Simulation summary

Task: estimate the r2SCAN result for ScAu4Al3 [R-3m].
Answer: shear modulus 20.6 GPa, Young's modulus 58.4 GPa, Poisson ratio 0.42, density 11.1 g/cm³, hydrostatic bulk modulus 109 GPa and universal anisotropy index 6.5

Task: estimate the r2SCAN result for Mg2Rh3Sn2 [R3m].
Answer: calculated band gap 0.0 eV

Q: What does r2SCAN give for MgIn9Ga2 [P4/mmm]?
A: The resistivity times mean free path along worst axis is 12.6 ×10⁻¹⁶ Ω m².

Task: estimate the r2SCAN result for Sc3Pd4Si4 [Immm].
Answer: states at the Fermi level 0.49 per eV per atom